Crystal, Symmetry, Case, Method, Remark, Result
orthorhombic Ge₂N₂O, Cmc2₁, uniaxial strain ∥ [100]: -0.75%, DFT (PBEsol), -, ΔE vs. the undeformed cell 0.460 meV per atom; uniaxial stress σ (positive in tension) -1.092 GPa
orthorhombic Pd₃Au₂Al, Cmmm, ε_biax = -3% in the (001) plane, PET-OMat-S (machine-learned potential), -, ΔE vs. the undeformed cell 7.097 meV per atom; ⟨σ∥⟩ (tension positive) -2.656 GPa
tetragonal ZnGa₃, P4/mmm, uniaxial strain ∥ [110]: +1%, MACE-MPA-0 (machine-learned potential), doubtful: it relaxed to a cell whose proportions differ from the given one's by over 8%, ΔE vs. the undeformed cell 0.096 meV per atom; uniaxial stress σ (positive in tension) 0.163 GPa
monoclinic In₅GaAs₂Sb₄, Cm, ε_biax = +1% in the (010) plane, optPBE-vdW, -, ΔE vs. the undeformed cell 1.606 meV per atom; ⟨σ∥⟩ (tension positive) 0.782 GPa
FeCoPI, -, "isolated sheet, +3% equibiaxial in-plane strain", MACE-MPA-0 (machine-learned potential), -, ΔE vs. the undeformed cell 10.14 meV per atom; avg. in-plane σ2D (tension > 0) 1.500 N/m
hexagonal Ti₂CuAl₃, P6₃/mmc, strained +2.4% in shear between [112̄0] and [0001], EAM (force field), doubtful: it relaxed to a cell whose proportions differ from the given one's by over 8%, ΔE vs. the undeformed cell 0.562 meV per atom; tangential stress 0.474 GPa
trigonal InGeP, P3m1, ε_biax = +1.5% in the (0001) plane, DFT (r2SCAN), -, ΔE vs. the undeformed cell 4.695 meV per atom; ⟨σ∥⟩ (tension positive) 2.075 GPa
rhombohedral Mg₇Se₅Te₂, R3m, uniaxial strain ∥ [112̄0]: +2%, PET-OMat-S (machine-learned potential), -, ΔE vs. the undeformed cell 1.444 meV per atom; uniaxial stress σ (positive in tension) 0.795 GPa
tetragonal Sc₂CoAl₄Ge₂, I4/mmm, "under biaxial strain of -3.6% in the (100) plane, other dimensions fixed", DFT (r2SCAN), doubtful, ΔE vs. the undeformed cell 40.29 meV per atom
trigonal BaZnO₂, P3₁21, uniaxial strain ∥ [0001]: +2%, DFT (r2SCAN), "doubtful: differences from other cells or methods may come from unequal k-meshes, smearings or other settings", ΔE vs. the undeformed cell 1.849 meV per atom
tetragonal Ti₃Pt₄Bi₄, I4̄2m, ε_biax = +2% in the (100) plane, DFT (r2SCAN), -, ΔE vs. the undeformed cell 7.072 meV per atom; ⟨σ∥⟩ (tension positive) 2.507 GPa
monoclinic Ta₂PdS₆, C2/m, ε_biax = +3% in the (100) plane, r2SCAN+D3(BJ), -, ΔE vs. the undeformed cell 14.06 meV per atom; ⟨σ∥⟩ (tension positive) 3.742 GPa